Computed values

β-Si$_3$N$_4$ (0001) facet functionalized with NH$_2$ at 6.0/nm² and NH at 6.0/nm², Si atom (in H2ISi; bonded to 2 H and I, and to N of the surface) of the adsorbed product of the step N-H* + SiH2I2 → N-SiH2I* + HI, adsorbed at a surface density of 0.67 × 10¹⁴ per cm² | PBEsol ΔSCF on r²SCAN+rVV10 geometries (remark: not checked against measurements; the product may have lower forms) | core-level Si 2p3/2 binding-energy shift (relative to Si bonded to 2 H and 2 I in gaseous SiH2I2) -2.41 eV
α-cristobalite SiO$_2$(101) surface with 4.9 single silanol groups per nm², Si atom (in C4H11O3Si; bonded to 3 O, and to O of the surface) of the adsorbed product of the step O-Si(OEt)3* + H2O → O-Si(OH)(OEt)2* + EtOH (earlier: Si(OEt)4 binds at O-H and loses OEt as EtOH), adsorbed at a surface density of 0.61 × 10¹⁴ per cm² | HSE06 ΔSCF on r²SCAN+rVV10 geometries (remark: not checked against measurements; the product may have lower forms) | core-level Si 2p3/2 binding-energy shift (relative to Si bonded to 4 O in gaseous Si(OEt)4) 0.94 eV
hydroxylated monoclinic HfO$_2$ ($\bar{1}$11) facet with 2.3 terminal OH and 2.3 μ-OH groups per nm², Si atom (in C3H9Si; bonded to 3 C, and to O of the surface) of reacted SiMe3(OMe) (split into C3H9Si (on O) and CH3O (on Hf)), adsorbed at a surface density of 0.76 × 10¹⁴ per cm² | PBEsol ΔSCF on r²SCAN+rVV10 geometries (remark: not checked against measurements; other products may be lower) | core-level Si 2p3/2 binding-energy shift (relative to Si bonded to O and 3 C in gaseous SiMe3(OMe)) -0.18 eV
bare (100)-oriented silicon surface with asymmetric dimers in a primitive (2×2) pattern, Si atom (in SiH3; bonded to 3 H, and to Si of the surface) of reacted SiH3Cl (split into SiH3 (on Si) and Cl (on Si)), adsorbed at a surface density of 0.85 × 10¹⁴ per cm² | PBEsol ΔSCF on r²SCAN+rVV10 geometries (remark: not checked against measurements; other products may be lower) | core-level Si 2p3/2 binding-energy shift (relative to Si bonded to 3 H and Cl in gaseous SiH3Cl) -2.89 eV